Computed values

[r2SCAN] Zr2AsTe2(0001) surface [R-3m, #166]: surface energy per unit area = 0.05 J/m2
[PBE] Os/Ru(0001) at +1.5% strain, 275 °C, 10000 Pa: E_exch with layer 2 (minimum) = -0.27 eV, E_a(O + H) = 1.59 eV, forward activation energy of the OH + H step = 0.84 eV, log₁₀ of the cleaning time t_clean in s = 1.28
[PET-MAD corrected by r²SCAN+rVV10, by classical dynamics] Cu3BiTl2Se4 [P21/m, #11], element: Cu, temperature: 600, vacancies: 0: logarithm of the copper tracer diffusion coefficient D* (or its upper limit) in the pristine crystal at 600 K = -5.08 log₁₀ of cm²/s, log σ_ion (or upper bound) for Cu in the ideal lattice from DFT-corrected MLIP MD at T = 600 K = -0.17 S/cm, Cu diffusion activation energy E_a (pristine crystal, MD with a DFT-corrected MLIP) = 0.13 eV
[r2SCAN] orthorhombic nickel monosilicide [Pnma, #62]: heat of formation = -0.47 eV/atom [measured: formation enthalpy = -20.5 kcal/mol, or -0.444 eV/atom (298 K)]
[HSE06] Re3Ag2Se6 [C2/c, #15]: calculated bandgap energy = 1.79 eV
[HSE06+D3] ZnScON [P3m1], no spin: heat of formation = -1.73 eV/atom
[r2SCAN] Pd3Ba5H2 [C2/m, #12]: net magnetization = 0.00 μ_B/atom
[r²SCAN+D4] scandium oxyiodide [P4/nmm, #129]: calculated minimum direct band gap = 2.87 eV